First-principles data

hydroxylated (101) surface of α-cristobalite SiO2, 4.9 OH nm⁻², all single silanols, reaction O-AlMe(OiPr)* + H2O → O-Al(OH)(OiPr)* + CH4 (co-reactant's ligand exchange; following O-H* + AlMe2(OiPr) → O-AlMe(OiPr)* + CH4; the grafted Al is bonded to one O and one OH of the surface), 1.63 nm² cell; transition-state theory on RPBE//r2SCAN+rVV10 (remark: r2SCAN+rVV10 missed its lab check on barriers; a lower path may exist); log10 of the rate constant of crossing the barrier in s⁻¹ (from the adsorbed state, 300 °C) 3.5; log10 of the rate constant of crossing the barrier in s⁻¹ (from the adsorbed state, 400 °C) 4.9
gas-phase dissociation GeMe3(Me-amd) → GeMe2(Me-amd) + CH3, Me-amd: N,N'-dimethylacetamidinato; B2GP-PLYP-D3(BJ)//ωB97X-D3(BJ) (remark: not checked against measurements); bond dissociation energy at 0 K 3.36 eV
interstitial Ti in amorphous Ta36Si14N50, relaxed from the largest voids, mean over sites; DFT (r2SCAN) (remark: not checked against measurements; a learned potential made the glass; the glass settled further at some sites); solution energy (against bulk Ti) -1.56 eV
hydrolytic cleavage of Si(OSiH3)(CH3)2-OSiH3 (model cluster for low-k SiOCH) at its Si–O bond with the aid of H3PO4 in aqueous medium, 3 further explicit waters, etchant at 1 mol/L, direct path with no adduct; r2SCAN-D4/SMD//B3LYP-D4 (remark: this method missed its lab check); Gibbs energy of the reactant complex relative to the separated reactants (25 °C) 22.4 kJ/mol; Gibbs energy of the transition state relative to the separated reactants (Si-O forms, Si-O breaks and 4 H transfers, 25 °C) 99.9 kJ/mol; Gibbs energy of the product complex relative to the separated reactants (25 °C) 33.5 kJ/mol
reaction 2/3 Ru3(CO)12(g) + 3 SiH4(g) → Ru2Si3(s) + 8 CO(g) + 6 H2(g); ωB97M-V with measured sublimation enthalpies and rev-vdW-DF2's formation energy of the solid (remark: this method missed its lab check); reaction enthalpy at 298 K -0.69 eV
tetragonal PbTiO3 (P4mm), Si on Ti's site; r2SCAN with HSE06 band edges (remark: a further charge may be stable); only stable charge 0.00 e
gas-phase reaction Ru(dmbd)(CO)2 + Si(OH)(NH2)3 → RuH(OSi(NH2)3)(dmbd)(CO)2, second reactant: a molecular model of a silanol on nitride; surface modeled: silicon nitride; dmbd: 2,3-dimethylbutadiene; PW6B95-D3(BJ)//ωB97X-D3(BJ) (remark: not checked against measurements; the new group bends back onto the metal, which a surface may not allow; the path may end in a higher isomer of the product); reaction enthalpy at 298 K -24.6 kJ/mol
bare W(110), reaction Mo(PhEt)2 → C16H19Mo* + H* (by C-H scission; Mo(PhEt)2 = bis(ethylbenzene)molybdenum) at a full inhibitor layer of 3-hexyne (bound by hexyne → C6H9* + ½ H2; 3.4 per nm²), less one molecule per cell,, 1.48 nm² cell; r2SCAN+rVV10; reacting C-H distance at the transition state 1.50 Å; reacting H-W distance at the transition state 1.95 Å; reacting C-W distance at the transition state 2.52 Å
clean (10-10)-oriented GaN surface, C atom (in C2H5S; bonded to 2 H, C and S) of reacted EtSH (split into C2H5S (on Ga) and H (on N)), coverage 1.01 per nm²; r2SCAN ΔSCF on r2SCAN+rVV10 geometries (remark: not checked against measurements; other products may be lower); core-level C 1s binding-energy shift (relative to C bonded to 2 H, C and S in gaseous EtSH) -1.75 eV; initial-state part of the C 1s shift (relative to C bonded to 2 H, C and S in gaseous EtSH) -0.13 eV; final-state (screening) part of the C 1s shift (relative to C bonded to 2 H, C and S in gaseous EtSH) -1.62 eV
HCOOH/Mo(110), clean surface, coverage 0.89 per nm², intact; r2SCAN+rVV10; shortest bond from adsorbate O to surface Mo 2.13 Å; shortest bond from adsorbate C to surface Mo 2.20 Å; largest change in C-O bond length on adsorption 0.215 Å; largest change in C-H bond length on adsorption -0.004 Å; largest change in O-H bond length on adsorption 0.001 Å
m-HfO2, In_i diffusion, path: the lowest for long-range travel within one plane, charge +3; DFT (r2SCAN) (remark: a rival form or path lies close; not checked against measurements); migration barrier at a hydrostatic volume change of -1.5% 2.592 eV; migration barrier at a hydrostatic volume change of +1.5% 2.195 eV; migration barrier at -2% biaxial strain in the (001) plane 2.405 eV; migration barrier at -1% strain under uniaxial stress along [100] 2.467 eV; migration barrier at +1% strain under uniaxial stress along [100] 2.325 eV
wurtzite-structured AlN(0001) thin film with boron-terminated ZrB2(0001) top and bottom electrodes shorted together, 8 cation planes thick, AlB2-type ZrB2 strained to fit the film, abrupt single-domain model; self-consistent HSE06 on r2SCAN+rVV10 geometries (remark: the same calculation in HSE06 missed its lab check; a hybrid is unreliable in the metal); electron barrier (interface that the polarization points away from) 2.38 eV; electron barrier (interface that the polarization points toward) 3.72 eV; hole barrier (interface that the polarization points away from) 3.34 eV; hole barrier (interface that the polarization points toward) 2.00 eV
aqueous-phase rupture of the Si–Ge linkage in Si(GeH3)(OH)2-GeH3, a cluster mimicking SiGe, by a pair of HF molecules, 3 further explicit waters, etchant at 1 mol/L, its parts already together, associative path; LC-ωPBE-D3(BJ)/SMD//B3LYP-D4 (remark: this method missed its lab check; the change with temperature is unreliable; ωB97M-V's barriers for Ge and SiGe are far above those from measured etch rates); log10 of the Eyring rate per bond in s⁻¹ (80 °C, 1 mol/L of preassociated etchant) -1.5
m-ZrO2 (-111) slab in vacuum (P21/c, 6 cation layers), bare; r2SCAN+rVV10 (remark: not checked against measurements; the k-mesh can miss a band edge); ionisation energy (mean of both faces) 6.85 eV; electron affinity (mean of both faces) 2.96 eV; calculated band gap (counting any surface states) 3.89 eV
N-covered Al(111) at a coverage of 14.5 N atoms/nm², starting from the clean surface, reaction NH3(g) → N(surface) + 3/2 H2(g), 0.83 nm² cell; r2SCAN+rVV10 (remark: this method missed its lab check; a rebuilt layer, which a real surface needn't reach); mean reaction energy (from zero up to this coverage) -1.23 eV
dissociation of adsorbed NH2 into adsorbed NH and H on Rh(111); rev-vdW-DF2 (remark: not checked against measurements); reaction energy (each species adsorbed separately) -0.28 eV